Calculated properties

| compound | symmetry | functional | result |
|---|---|---|---|
| monoclinic Y$_6$BiP$_3$Se$_2$ | C2/m | r2SCAN | per-atom electron population of the occupied Y(4d) states 2.0; per-atom electron population of the occupied Bi(6s) states 1.5; normalized first moment of the occupied Bi 6s projected density of states about E$_F$ -11.21 eV; per-atom electron population of the occupied Bi(6p) states 3.8; normalized first moment of the occupied Bi 6p projected density of states about E$_F$ -2.50 eV; per-atom electron population of the occupied P(3p) states 4.0 |
| monoclinic Hf$_2$NiAs | P2$_1$/m | r2SCAN | real part of the dielectric function at 633 nm 3.7; ε″(633 nm) 15 |
| monoclinic LiCaI$_3$ | P2$_1$/m | r2SCAN+rVV10 | ΔE(VB1–VB2) 0.08 eV |
| monoclinic Ca$_2$Pt$_2$Al$_3$Sn | Cm | r2SCAN | per-atom electron population of the occupied Sn(5p) states 3.1; normalized first moment of the occupied Sn 5p projected density of states about E$_F$ -3.12 eV |
| tetragonal Ca$_2$Pt$_7$InP$_3$ | I$\bar{4}$m2 | r2SCAN | main component V$_{zz}$ of the EFG tensor at Ca 0.40 ×10²¹ V/m²; η of the EFG at Ca 0.86; Ca NQCC (absolute value) 0.395 MHz; highest pure quadrupole resonance frequency of calcium 0.078 MHz; main component V$_{zz}$ of the EFG tensor at In 2.15 ×10²¹ V/m²; η of the EFG at In 0.00 |
| rhombohedral BaCaAu$_4$In$_2$ | R$\bar{3}$m | r2SCAN | main component V$_{zz}$ of the EFG tensor at Ba -7.26 ×10²¹ V/m²; η of the EFG at Ba 0.00; Ba NQCC (absolute value) 41.4 MHz; highest pure quadrupole resonance frequency of barium 20.7 MHz; main component V$_{zz}$ of the EFG tensor at Ca -0.65 ×10²¹ V/m²; η of the EFG at Ca 0.00 |
| NbAuZn4 | P6/mmm | r2SCAN | ⟨V$_{Bader}$⟩(Nb) 15.4 Å³; ⟨V$_{Bader}$⟩(Au) 21.5 Å³; ⟨V$_{Bader}$⟩(Zn) 13.6 Å³ |
| C12H12AgN3O5 | P-1 | r2SCAN+rVV10 shifted to the HSE06 gap | photon energy at which the direct absorption coefficient reaches 1 μm⁻¹ 3.46 eV; computed absorption onset energy minus bandgap 0.03 eV; photon energy at which the direct absorption coefficient reaches 10 μm⁻¹ 3.61 eV; direct-transition absorption coefficient α(589 nm) 0.00 per μm; η$_{max}$ of an ideal 0.5 μm thick solar cell (direct transitions only) 1.4 % |